With r2SCAN meta-GGA, we obtain for the nearest metal to an H on metal at an O vacancy holding one H (charge -1; with two electrons trapped on metals) in amorphous indium gallium zinc oxide with an atomic ratio of In:Ga:Zn = 2:1:3 (remark: such values missed their lab check; a learned potential made the glass; most sites may ionize in a larger cell; some sites aren't minima in HSE06; some sites include a lasting rearrangement of the glass; most sites are probably less stable than at charge +1) an average absolute value of e²qQ/h (C_Q) for ⁷¹Ga at 4 such sites occupied by gallium of 17.9 MHz, a smallest absolute ⁷¹Ga NQCC (C_Q) across 4 sites where that atom is Ga of 13.5 MHz, a max abs(C_Q) of ⁷¹Ga for 4 sites with Ga as that atom of 25.6 MHz and a 1σ width of the distribution of ⁷¹Ga quadrupolar coupling magnitudes C_Q over 4 sites where that atom is gallium of 5.4 MHz.
With r2SCAN meta-GGA, we obtain for the nearest metal to an H on metal at interstitial H (charge -1) in amorphous In-Ga oxide (In:Ga = 1:1) (remark: such values missed their lab check; a learned potential made the glass; some sites include a lasting rearrangement of the glass; most sites probably have a lower form) an average absolute value of e²qQ/h (C_Q) for ⁷¹Ga at 20 such sites occupied by gallium of 19.2 MHz, a smallest absolute ⁷¹Ga NQCC (C_Q) across 20 sites where that atom is Ga of 9.4 MHz, a max abs(C_Q) of ⁷¹Ga for 20 sites with Ga as that atom of 30.1 MHz, a 1σ width of the distribution of ⁷¹Ga quadrupolar coupling magnitudes C_Q over 20 sites where that atom is gallium of 6.6 MHz, a site-averaged size of the nuclear quadrupole coupling constant C_Q of ⁷¹Ga over 7 sites with 3 O and 1 H neighbors of 22.4 MHz and a site-averaged size of the nuclear quadrupole coupling constant C_Q of ⁷¹Ga over 12 sites with 4 O and 1 H neighbors of 17.4 MHz.
Calculations on a metal with a share of the trapped electrons at an O vacancy holding one H (charge -1; with two electrons trapped on metals) in glassy Ga2O3 with r2SCAN meta-GGA (remark: such values missed their lab check; a learned potential made the glass; some sites aren't minima in HSE06; some sites include a lasting rearrangement of the glass) yield an average absolute value of e²qQ/h (C_Q) for ⁷¹Ga at 52 such sites occupied by gallium of 25.5 MHz, a smallest absolute ⁷¹Ga NQCC (C_Q) across 52 sites where that atom is Ga of 11.5 MHz, a max abs(C_Q) of ⁷¹Ga for 52 sites with Ga as that atom of 40.6 MHz, a 1σ width of the distribution of ⁷¹Ga quadrupolar coupling magnitudes C_Q over 52 sites where that atom is gallium of 6.3 MHz, a site-averaged size of the nuclear quadrupole coupling constant C_Q of ⁷¹Ga over 3 sites with 2 O and 1 H neighbors of 24.5 MHz and a mean absolute ⁷¹Ga quadrupolar coupling constant C_Q for the 37 GaO_3 sites of 25.8 MHz.
Calculations on a metal with a share of the trapped electrons at an O vacancy holding one H (charge -1; with two electrons trapped on metals) in amorphous In-Ga-O with In:Ga = 1:5 with LAK on r²SCAN geometries (remark: such values missed their lab check; a learned potential made the glass; some sites may ionize in a larger cell; some sites aren't minima in HSE06; some sites include a lasting rearrangement of the glass; most sites are probably less stable than at charge +1) yield an average absolute value of e²qQ/h (C_Q) for ⁷¹Ga at 42 such sites occupied by gallium of 23.1 MHz, a smallest absolute ⁷¹Ga NQCC (C_Q) across 42 sites where that atom is Ga of 6.3 MHz, a max abs(C_Q) of ⁷¹Ga for 42 sites with Ga as that atom of 43.0 MHz, a 1σ width of the distribution of ⁷¹Ga quadrupolar coupling magnitudes C_Q over 42 sites where that atom is gallium of 6.6 MHz, a mean absolute ⁷¹Ga quadrupolar coupling constant C_Q for the 25 GaO_3 sites of 24.4 MHz and a site-averaged size of the nuclear quadrupole coupling constant C_Q of ⁷¹Ga over 9 sites with 3 O and 1 H neighbors of 22.6 MHz.
With r2SCAN meta-GGA, we obtain for a metal with a share of the trapped electrons at interstitial H (charge -1; with two electrons trapped on metals) in low-density a-InGaZnO4 model with ρ = 5.24 g·cm⁻³ (remark: such values missed their lab check; a learned potential made the glass; most sites include a lasting rearrangement of the glass; most sites are probably less stable than at charge +1) an average absolute value of e²qQ/h (C_Q) for ⁷¹Ga at 11 such sites occupied by gallium of 22.3 MHz, a smallest absolute ⁷¹Ga NQCC (C_Q) across 11 sites where that atom is Ga of 12.1 MHz, a max abs(C_Q) of ⁷¹Ga for 11 sites with Ga as that atom of 35.0 MHz and a 1σ width of the distribution of ⁷¹Ga quadrupolar coupling magnitudes C_Q over 11 sites where that atom is gallium of 8.1 MHz.
With r2SCAN meta-GGA, we obtain for the nearest metal to an H on metal at an O vacancy holding one H (charge -1; with two electrons trapped on metals) in amorphous In-Ga-O with In:Ga = 1:2 (remark: such values missed their lab check; a learned potential made the glass; some sites may ionize in a larger cell; some sites aren't minima in HSE06; some sites include a lasting rearrangement of the glass; most sites are probably less stable than at charge +1) an average absolute value of e²qQ/h (C_Q) for ⁷¹Ga at 21 such sites occupied by gallium of 25.0 MHz, a smallest absolute ⁷¹Ga NQCC (C_Q) across 21 sites where that atom is Ga of 8.1 MHz, a max abs(C_Q) of ⁷¹Ga for 21 sites with Ga as that atom of 38.8 MHz, a 1σ width of the distribution of ⁷¹Ga quadrupolar coupling magnitudes C_Q over 21 sites where that atom is gallium of 8.3 MHz, a site-averaged size of the nuclear quadrupole coupling constant C_Q of ⁷¹Ga over 12 sites with 3 O and 1 H neighbors of 24.6 MHz and a site-averaged size of the nuclear quadrupole coupling constant C_Q of ⁷¹Ga over 9 sites with 4 O and 1 H neighbors of 25.5 MHz.
With HSE06 on r²SCAN geometries, we obtain for the nearest metal to an H on metal at an O vacancy holding two H (charge +2) in amorphous indium gallium zinc oxide with an atomic ratio of In:Ga:Zn = 1:3:2 (remark: such values missed their lab check; a learned potential made the glass; some sites include a lasting rearrangement of the glass) an average absolute value of e²qQ/h (C_Q) for ⁷¹Ga at 7 such sites occupied by gallium of 15.7 MHz, a smallest absolute ⁷¹Ga NQCC (C_Q) across 7 sites where that atom is Ga of 7.9 MHz, a max abs(C_Q) of ⁷¹Ga for 7 sites with Ga as that atom of 27.7 MHz and a 1σ width of the distribution of ⁷¹Ga quadrupolar coupling magnitudes C_Q over 7 sites where that atom is gallium of 6.6 MHz.
With HSE06 on r²SCAN geometries, we obtain for a metal with a share of the trapped electrons at an O vacancy (charge 0) in amorphous indium gallium zinc oxide with an atomic ratio of In:Ga:Zn = 3:1:1 (remark: such values missed their lab check; a learned potential made the glass; some sites may ionize in a larger cell; some sites include a lasting rearrangement of the glass) an average absolute value of e²qQ/h (C_Q) for ⁷¹Ga at 11 such sites occupied by gallium of 17.0 MHz, a smallest absolute ⁷¹Ga NQCC (C_Q) across 11 sites where that atom is Ga of 9.8 MHz, a max abs(C_Q) of ⁷¹Ga for 11 sites with Ga as that atom of 28.2 MHz, a 1σ width of the distribution of ⁷¹Ga quadrupolar coupling magnitudes C_Q over 11 sites where that atom is gallium of 5.3 MHz, a mean absolute ⁷¹Ga quadrupolar coupling constant C_Q for the 7 GaO_3 sites of 14.9 MHz and a mean absolute ⁷¹Ga quadrupolar coupling constant C_Q for the 4 GaO_4 sites of 20.7 MHz.